DFT results

Formula	Symmetry	System	Theory	Remark	Result
rhombohedral LiTiPb$_{2}$O$_{6}$	R3, no. 146	uniaxial ε_[1$\bar{1}$00] = +3%, ε$_{⊥}$ = 0	HSE06 hybrid DFT	-	N(E) within ~0.2 eV of E$_{F}$ 0.183 states/eV per atom
tetragonal BaPbTa$_{2}$O$_{6}$	P4/mmm, no. 123	-	WC	-	N(E) within ~0.2 eV of E$_{F}$ 0.345 states/eV per atom
Sr3Zn	P4/mmm	+1% biaxial strain in the (001) plane	HSE06 hybrid DFT	-	N(E) within ~0.2 eV of E$_{F}$ 0.631 states/eV per atom; ⟨v$_{F}$⟩ 5.380 10⁵ m/s
trigonal NbPt$_{2}$Se$_{3}$Te$_{3}$	P3m1, no. 156	-	HSE06+D3(BJ)	-	N(E) within ~0.2 eV of E$_{F}$ 0.309 states/eV per atom
Sr2Pt3AuGa4	P-4m2	+2% biaxial strain in the (001) plane, other dimensions held	DFT (PBEsol)	-	N(E) within ~0.2 eV of E$_{F}$ 0.494 states/eV per atom; elastic strain energy 9.238 meV atom⁻¹; average in-plane stress (tensile positive) 3.625 GPa
hexagonal Sr$_{2}$PtCu	P6$_{3}$/mmc, no. 194	biaxially strained by +3% in the (0001) plane, cell otherwise fixed	r2SCAN meta-GGA	-	N(E) within ~0.2 eV of E$_{F}$ 0.662 states/eV per atom; elastic strain energy 18.15 meV atom⁻¹; average in-plane stress (tensile positive) 2.823 GPa
rhombohedral ordered Ga$_{0.2}$In$_{0.8}$As$_{0.2}$Sb$_{0.8}$	R3m, no. 160	-	WC	-	N(E) within ~0.2 eV of E$_{F}$ 0.073 states/eV per atom
D019 WCo$_{3}$	P6$_{3}$/mmc, no. 194	+1.6% biaxial strain parallel to (10$\bar{1}$0)	r2SCAN meta-GGA	-	N(E) within ~0.2 eV of E$_{F}$ 0.536 states/eV per atom; DOS spin polarization near E$_{F}$ 11.49 %; maximum atom-resolved spin moment 0.907 μ_B
tetragonal CrCoPt$_{2}$	P4/mmm, no. 123	+1.5% biaxial strain parallel to (001)	r2SCAN+SOC	-	N(E) within ~0.2 eV of E$_{F}$ 1.090 states/eV per atom; maximum atom-resolved spin moment 2.962 μ_B; maximum absolute site-resolved orbital moment m$_{orb}$ 0.067 μ_B
TaW5Ti	Fmm2	-	DFT (PBEsol)	-	N(E) within ~0.2 eV of E$_{F}$ 0.636 states/eV per atom; isotropic shear modulus μ (Hill approximation) 114.2 GPa; polycrystalline Young's modulus (Hill) 299.9 GPa; ν$_{H}$ 0.314; longitudinal wave speed c$_{L}$ in a polycrystal 4.955 km/s; S-wave velocity of the polycrystalline material 2.583 km/s
monoclinic ordered Sb$_{3}$Te$_{0.5}$Se$_{1.5}$	Pm, no. 6	+2.4% biaxial strain parallel to (100)	r2SCAN meta-GGA	-	N(E) within ~0.2 eV of E$_{F}$ 0.382 states/eV per atom; elastic strain energy 6.177 meV atom⁻¹; average in-plane stress (tensile positive) 1.395 GPa
monoclinic Sr$_{2}$Ir	C2/m, no. 12	-	HSE06 hybrid DFT	-	N(E) within ~0.2 eV of E$_{F}$ 0.450 states/eV per atom; isotropic shear modulus μ (Hill approximation) 14.16 GPa; polycrystalline Young's modulus (Hill) 36.11 GPa; E − E(Fm$\bar{3}$m) -69.05 meV atom⁻¹; ν$_{H}$ 0.275; longitudinal wave speed c$_{L}$ in a polycrystal 2.686 km/s
rhombohedral V$_{2}$TiZr$_{2}$N$_{5}$	R3m, no. 160	[0001] axis strained uniaxially by +0.75%	DFT (PBEsol)	-	N(E) within ~0.2 eV of E$_{F}$ 0.500 states/eV per atom; elastic strain energy 0.443 meV atom⁻¹; uniaxial stress (+ tensile, − compressive) 2.332 GPa
rhombohedral Ag$_{2}$CuAl$_{4}$	R$\bar{3}$m, no. 166	in the Ni$_{2}$CuAl$_{4}$ lattice	vdW-DF	-	N(E) within ~0.2 eV of E$_{F}$ 0.154 states/eV per atom
alpha-titanium	P6$_{3}$/mmc, no. 194	-	r2SCAN meta-GGA	-	N(E) within ~0.2 eV of E$_{F}$ 0.938 states/eV per atom; ⟨v$_{F}$⟩ 2.910 10⁵ m/s
WPd2Se6	C2/m	-	r2SCAN-L	-	N(E) within ~0.2 eV of E$_{F}$ 0.661 states/eV per atom
HfZrCoSi2	I-4m2	-	DFT (PBEsol)	-	N(E) within ~0.2 eV of E$_{F}$ 0.820 states/eV per atom; DOS spin polarization near E$_{F}$ 30.97 %; maximum atom-resolved spin moment 0.756 μ_B; MAE density (easy axis if positive) 0.603 MJ/m³; orbital magnetic moment of the most magnetic element 0.035 μ_B; isotropic shear modulus μ (Hill approximation) 38.40 GPa
monoclinic Au$_{2}$Ni$_{2}$In$_{2}$BiSb	Pm, no. 6	-	DFT (PBEsol)	-	N(E) within ~0.2 eV of E$_{F}$ 0.519 states/eV per atom
Zr3Ta3In2	I4mm	on the lattice of Ta3Nb3In2	DFT (PBEsol)	-	N(E) within ~0.2 eV of E$_{F}$ 0.732 states/eV per atom; isotropic shear modulus μ (Hill approximation) 68.85 GPa; polycrystalline Young's modulus (Hill) 183.5 GPa; elastic stiffness constant C$_{11}$ 310.8 GPa; elastic stiffness constant C$_{12}$ 107.3 GPa; elastic stiffness constant C$_{13}$ 149.1 GPa
Zn2In2GaGe	P1	+0.8% biaxial strain in the (001) plane	HSE06 hybrid DFT	doubtful: this method may have relaxed the cell to another structure than the given one	N(E) within ~0.2 eV of E$_{F}$ 0.312 states/eV per atom; elastic strain energy 0.764 meV atom⁻¹; average in-plane stress (tensile positive) 0.705 GPa
orthorhombic Ru$_{3}$Co	Immm, no. 71	-	DFT (PBEsol)	doubtful: it relaxed to a cell whose proportions differ from the given one's by over 8%	N(E) within ~0.2 eV of E$_{F}$ 1.383 states/eV per atom; ⟨v$_{F}$⟩ 2.816 10⁵ m/s; DOS spin polarization near E$_{F}$ -22.57 %; maximum atom-resolved spin moment 0.943 μ_B
monoclinic Ca$_{4}$Ni$_{4}$Pb	C2/m, no. 12	-	v2-sregTM	-	N(E) within ~0.2 eV of E$_{F}$ 0.637 states/eV per atom
TaAu3	P-6m2	-	TM	-	N(E) within ~0.2 eV of E$_{F}$ 0.453 states/eV per atom; ⟨v$_{F}$⟩ 6.095 10⁵ m/s
Pt3Ge	I4/mcm	at 9 GPa	vdW-DF-cx	doubtful: the average over energy may be far from the value at the Fermi level itself, and can even change the other way	N(E) within ~0.2 eV of E$_{F}$ 0.248 states/eV per atom
trigonal SnPt$_{2}$SSe$_{5}$	P3m1, no. 156	+1% biaxial strain parallel to (0001)	rev-vdW-DF2	-	N(E) within ~0.2 eV of E$_{F}$ 0.175 states/eV per atom; elastic strain energy 1.899 meV atom⁻¹; average in-plane stress (tensile positive) 1.381 GPa
rock-salt HgSe	Fm-3m	started as I4/mmm	DFT-LDA	-	N(E) within ~0.2 eV of E$_{F}$ 0.508 states/eV per atom; ⟨v$_{F}$⟩ 7.142 10⁵ m/s; energy relative to the rock-salt phase 0.00 meV atom⁻¹
tetragonal CdSn$_{2}$Te$_{3}$	I4/mmm, no. 139	-	TPSS	-	N(E) within ~0.2 eV of E$_{F}$ 0.180 states/eV per atom
trigonal Pt$_{2}$Mg$_{3}$	P$\bar{3}$m1, no. 164	-	AM05	-	N(E) within ~0.2 eV of E$_{F}$ 0.374 states/eV per atom; isotropic shear modulus μ (Hill approximation) 40.94 GPa; polycrystalline Young's modulus (Hill) 107.2 GPa; elastic stiffness constant C$_{11}$ 143.6 GPa; elastic stiffness constant C$_{12}$ 71.77 GPa; elastic stiffness constant C$_{13}$ 57.07 GPa
elemental ruthenium	-	-1.6% biaxial strain parallel to (0001)	r2SCAN meta-GGA	-	N(E) within ~0.2 eV of E$_{F}$ 0.741 states/eV per atom; ⟨v$_{F}$⟩ 7.411 10⁵ m/s; average in-plane stress (tensile positive) -12.15 GPa
tetragonal U$_{2}$O$_{2}$Te	I4/mmm, no. 139	-	HSE06 hybrid DFT	doubtful	N(E) within ~0.2 eV of E$_{F}$ 0.191 states/eV per atom; DOS spin polarization near E$_{F}$ 99.99 %
B2 PdCu	Pm$\bar{3}$m, no. 221	-	HSE06 hybrid DFT	-	N(E) within ~0.2 eV of E$_{F}$ 0.234 states/eV per atom; ⟨v$_{F}$⟩ 8.130 10⁵ m/s; isotropic shear modulus μ (Hill approximation) 48.71 GPa; polycrystalline Young's modulus (Hill) 131.8 GPa; elastic stiffness constant C$_{11}$ 170.6 GPa; elastic stiffness constant C$_{12}$ 138.4 GPa
TaFeCo4	F-43m	-	DFT-LDA	-	N(E) within ~0.2 eV of E$_{F}$ 1.391 states/eV per atom; DOS spin polarization near E$_{F}$ -56.01 %; maximum atom-resolved spin moment 2.462 μ_B